Computed values

When PdGe2 (Fm-3m, no. 225) is calculated with r2SCAN meta-GGA, the ΔEf is -0.13 eV atom⁻¹.

We ran HSE06 with spin-orbit coupling on In4AsP3 (P63mc, no. 186) and found that its calculated E_gap is 1.15 eV.

We ran r2SCAN meta-GGA on CaYScO4 (Pnma, no. 62) and found that its volume is 12.7 Å^3/atom.

When Zn2InNbN4 (I-42m, no. 121) is calculated with r²SCAN+rVV10, the shear modulus G is 59 GPa and the tensile modulus is 157 GPa.

We ran r2SCAN meta-GGA on α-LiSiON and found that its theoretical density is 2.76 g/cc, its decomposition energy (negative if stable) is -15 meV atom⁻¹ and its atomization energy per atom is 5.51 eV atom⁻¹.

We ran HSE06 hybrid DFT on BaSr2Ca2Si2N6 (C2/c, no. 15) and found that its calculated lowest direct bandgap is 2.92 eV.

When K5Mo4SbO16 (P-1, no. 2) is calculated with r2SCAN meta-GGA, the theoretical density is 3.68 g/cc, the decomposition energy (negative if stable) is 4 meV atom⁻¹ and the atomization energy per atom is 5.05 eV atom⁻¹.

When MgZnBeTe3 (P61, no. 169) is calculated with HSE06 hybrid DFT, the calculated lowest direct bandgap is 2.97 eV and the calculated SOC-corrected band gap is 2.66 eV.